Calculated properties

r2SCAN meta-GGA gives CaPdAl in P4/nmm a ρ of 4.480 g/cc, an average nearest-neighbour interatomic distance of 2.758 Å, an a of 4.254 Å, a length of lattice vector c of 7.107 Å and an average Pd-site bond length (4 nearest neighbors) of 2.539 Å. DFT (PBEsol) gives Cu4SnSb in R-3m a ρ of 8.316 g/cc, an average nearest-neighbour interatomic distance of 2.534 Å, an a of 4.224 Å, a length of lattice vector c of 19.18 Å and an average Cu-site bond length (8 nearest neighbors) of 2.683 Å. DFT (PBEsol) predicts that Ga3Sn in Pm-3m has a ρ of 6.746 g/cc, an average nearest-neighbour interatomic distance of 3.056 Å, an a of 4.322 Å and an average Ga-site bond length (12 nearest neighbors) of 3.056 Å. r2SCAN+D3(BJ) predicts that hafnium ditelluride (HfTe2) in R-3m has a ρ of 7.682 g/cc, an average nearest-neighbour interatomic distance of 2.881 Å, an a of 3.972 Å and an average Hf-site bond length (6 nearest neighbors) of 2.882 Å.